Simulation summary

solid Fe(C13H21)(P5) (C13H21 has SMILES CC(C)(C)c1cc[c-](C(C)(C)C)c1), molecular crystal, space group Pca21, 4 formula units per primitive cell, an ordered model of a disordered crystal; rev-vdW-DF2; mean Fe-P bond length 2.371 Å; mean Fe-C bond length 2.093 Å; shortest intermolecular P-P contact 3.60 Å; shortest intermolecular P-H contact 2.94 Å; shortest intermolecular C-H contact 2.86 Å